Computed values

| formula | symmetry | system | theory | remark | result |
|---|---|---|---|---|---|
| monoclinic ReMoTiS$_{6}$ | Cm | - | LDA | doubtful: it includes the strain energy of another functional's geometry | formation energy from the elements -1.07 eV/atom |
| tetragonal InCu$_{2}$AuS$_{4}$ | I$\bar{4}$2m | neutral missing copper atom (VCu), 32 atoms per supercell | r2SCAN | doubtful: the average over energy may be far from the value at the Fermi level itself, and can even change the other way | near-Fermi-level density of states (DOS, window half-width ≈ 0.4 eV) 0.610 states/eV per atom |
| InNbO4 | P2/c | Cd substituting for Nb, 1 in 4 | PET-OMat-S (machine-learned potential) | - | substitution energy 10.77 eV |
| rhombohedral nickel carbide | - | substitutional sulfur impurity at the carbon site (SC), substituted fraction x = 1/8 | N12 | - | near-Fermi-level density of states (DOS, window half-width ≈ 0.4 eV) 0.576 states/eV per atom |
| triclinic Al$_{2}$Ga$_{2}$P$_{3}$As | P1 | neutral phosphorus on the arsenic site (PAs) (next to 2 Al and 2 Ga), 32-atom supercell, elemental reference states | PBEsol | - | formation enthalpy -0.27 eV |
| monoclinic InZnF$_{5}$ | C2/c | neutral interstitial helium (He$_{i}$), 28 atoms per supercell | r2SCAN+D3(BJ)-ATM | - | calculated largest E$_{g}$ near the Fermi energy 3.917 eV; calculated E$_{LUMO}$ − E$_{HOMO}$ 3.917 eV |
| CoAu2CuSn4 | P3m1 | (11-20) surface, 8.2 Å film | r2SCAN | - | surface energy per unit area 0.96 J m-2 |
| Ag3SeF2 | Immm | (010) surface, 10.3 Å film | LDA | - | near-Fermi-level density of states (DOS, window half-width ≈ 0.2 eV) 0.291 states/eV per atom |